DFT results

compound; space group; case; method; remark; result
bcc elemental iron; Im-3m; vanadium on a lattice site, 1/32 substitution; r2SCAN; doubtful; "density of states N(E) averaged over approximately EF ± 0.4 eV 0.712 states/eV per atom; spin polarization around the Fermi energy -57.70 %; cell spin magnetic moment 78.35 μB; largest local spin magnetic moment μ_spin 2.789 μB"
columbium; P6₃/mmc; tantalum on a lattice site (16-fold site), 1/36 substitution; r²SCAN+rVV10+SOC; -; density of states N(E) averaged over approximately EF ± 0.4 eV 0.799 states/eV per atom
BaSr₂Cu; R3m; scandium replacing strontium (site 1 of 2), 1/14 substitution; r²SCAN+SOC; -; density of states N(E) averaged over approximately EF ± 0.4 eV 1.060 states/eV per atom
La₂Ir₃Ga; R-3m; -; optB88-vdW; -; density of states N(E) averaged over approximately EF ± 0.4 eV 0.554 states/eV per atom
ZrCuGa; Imm2; neutral Cu vacancy, 24-atom cell; r2SCAN; -; density of states N(E) averaged over approximately EF ± 0.4 eV 0.621 states/eV per atom
Ni₃Au₄; I4/mmm; neutral nickel vacancy defect (13-fold site), calculated in a cell of 35 atoms; r2SCAN; -; "density of states N(E) averaged over approximately EF ± 0.4 eV 0.799 states/eV per atom; spin polarization around the Fermi energy -61.36 %; cell spin magnetic moment 9.04 μB; largest local spin magnetic moment μ_spin 0.757 μB"
Zr₂S₃; R-3; -; AM05; -; density of states N(E) averaged over approximately EF ± 0.4 eV 0.456 states/eV per atom
Hf₃AuCu₂Zn₃; P31m; zirconium replacing hafnium, 1/9 substitution; PBEsol; -; density of states N(E) averaged over approximately EF ± 0.4 eV 0.610 states/eV per atom
Zr₃Nb₂CN₄; Cm; -; r2SCAN; -; density of states N(E) averaged over approximately EF ± 0.4 eV 0.343 states/eV per atom
Au₄Ag₇; P-6m2; -; optB88-vdW; -; density of states N(E) averaged over approximately EF ± 0.4 eV 0.283 states/eV per atom
NbSnPt2S8; C2/m; neutral Sn interstitial, 24-atom cell; rVV10; doubtful: the average over energy may be far from the value at the Fermi level itself, and can even change the other way; density of states N(E) averaged over approximately EF ± 0.4 eV 0.297 states/eV per atom
Nb₂MnPd; P4/mmm; copper replacing palladium, 1/8 substitution; HSE06; -; density of states N(E) averaged over approximately EF ± 0.4 eV 0.464 states/eV per atom
Ba₂Ag₄Bi₃Sb; P-4m2; neutral barium vacancy defect, calculated in a cell of 30 atoms; HSE06; -; density of states N(E) averaged over approximately EF ± 0.4 eV 0.358 states/eV per atom
Hf2MnPd9; P4/mmm; -; HISS; -; "density of states N(E) averaged over approximately EF ± 0.4 eV 0.208 states/eV per atom; spin polarization around the Fermi energy -3.72 %; largest local spin magnetic moment μ_spin 4.611 μB"
Ca₂PdCuP₂; P-6m2; neutral calcium vacancy defect, calculated in a cell of 24 atoms; AM05; -; density of states N(E) averaged over approximately EF ± 0.4 eV 0.462 states/eV per atom
RhPdNi₂Ge₂; P4mm; -; LDA; -; density of states N(E) averaged over approximately EF ± 0.4 eV 0.462 states/eV per atom
Ti4GaN2; Cmcm; -; HSE06; -; density of states N(E) averaged over approximately EF ± 0.4 eV 0.331 states/eV per atom
TiTa₂VC₃; R3m; -; HSE06; -; density of states N(E) averaged over approximately EF ± 0.4 eV 0.427 states/eV per atom
Sc4Hf3TaN8; R-3m; -; HSE06; -; density of states N(E) averaged over approximately EF ± 0.4 eV 0.203 states/eV per atom
Zr₄PN₂; Cmcm; carbon replacing nitrogen, 1/8 substitution; r2SCAN; -; density of states N(E) averaged over approximately EF ± 0.4 eV 0.425 states/eV per atom
Ga₃NPSb; C2; -; HSE06; -; density of states N(E) averaged over approximately EF ± 0.4 eV 0.094 states/eV per atom
CaPtAs; P-6m2; neutral platinum-on-arsenic antisite (site 2 of 2), calculated in a cell of 36 atoms; r²SCAN+SOC; doubtful; density of states N(E) averaged over approximately EF ± 0.4 eV 0.474 states/eV per atom
YRhPtSi₂; Cmme; lutetium replacing yttrium, 1/6 substitution; r2SCAN; -; density of states N(E) averaged over approximately EF ± 0.4 eV 0.320 states/eV per atom
YbCuAl₂; C2/m; -; r2SCAN; -; density of states N(E) averaged over approximately EF ± 0.4 eV 0.369 states/eV per atom
Sc₄Ag₂ZnGa; R-3m; magnesium replacing scandium (next to 4 Ag, 3 Ga and 1 Zn), 1/16 substitution; BEEF-vdW; -; density of states N(E) averaged over approximately EF ± 0.4 eV 0.896 states/eV per atom
Ti4Hf3C3N4; I4mm; O substituting for N (site 2 of 4), 25% O; HSE06; -; density of states N(E) averaged over approximately EF ± 0.4 eV 0.254 states/eV per atom
ZrMoZn₄; F-43m; -; BEEF-vdW; doubtful: the average over energy may be far from the value at the Fermi level itself, and can even change the other way; density of states N(E) averaged over approximately EF ± 0.4 eV 0.692 states/eV per atom
Sc₃Cu₇Zn₂; R-3m; -; HSE06; -; density of states N(E) averaged over approximately EF ± 0.4 eV 0.521 states/eV per atom
Nb3Se4; P63/m; Lu substituting for Nb, 1 in 12; mTASK; -; density of states N(E) averaged over approximately EF ± 0.4 eV 0.246 states/eV per atom
RhPtPd6; P4/mmm; neutral Pd vacancy (next to 8 Pd and 4 Pt), 32-atom cell; WC; -; density of states N(E) averaged over approximately EF ± 0.4 eV 1.694 states/eV per atom
TaTi₅O₁₂; C2/m; nitrogen replacing oxygen (site 2 of 5), 1/24 substitution; r²SCAN+D3(BJ); -; density of states N(E) averaged over approximately EF ± 0.4 eV 0.401 states/eV per atom
Ba₃Sr₃Ca₈; P-1; neutral calcium vacancy defect (next to 2 Ba, 6 Ca and 4 Sr), calculated in a cell of 28 atoms; PBEsol; -; density of states N(E) averaged over approximately EF ± 0.4 eV 1.428 states/eV per atom